Calculated properties

Mg₂Ga₂O₅ (space group R3m) / MACE-MPA-0+D3(BJ) (machine-learned potential) (remark: without LO-TO splitting) / highest zone-center phonon: 641 cm-1